Q: What does MACE-MPA-0 (machine-learned potential) give for Co3Pt2Cu2 (C2/m)?
A: The volume is 13 Å³ per atom.

Q: What does PET-OMAD-S (machine-learned potential) give for Zn3SnHg2S6 (P1) (-2.4% uniaxial strain along [100])?
A: The volume is 23 Å³ per atom.

Task: estimate the rVV10 result for TaNb5C3S6 (Cm).
Answer: volume 16 Å³ per atom

Task: estimate the BEEF-vdW result for WMo2TiSe8 (P3m1) (+2.4% uniaxial strain along [11-20]).
Answer: volume 23 Å³ per atom